DFT results

According to r2SCAN meta-GGA, scandium at the Σ5 [001](210) symmetrical tilt grain boundary in fcc rhodium (1.24 solutes per nm² of boundary) (remark: this method missed its lab check) has an E<sub>seg</sub> at the most stable site (reference: most stable site in bulk Rh, negative = bound) of -0.55 eV.